Calculated properties

[r²SCAN] amorphous InGaZnO4 (cooled at 270 K/ps), Zn atom (bonded to 4 O; 3.85 Å from the defect) at interstitial H (charge -1; as H on metal; nearest metals Ga at 1.6 Å, Ga at 2.0 Å, In at 2.6 Å, Zn at 3.5 Å and Zn at 3.5 Å) (remark: such values missed their lab check; a learned potential made the glass; usually not the lowest form at this charge): C_Q(⁶⁷Zn) = 18.7 MHz, electric field gradient asymmetry parameter = 0.81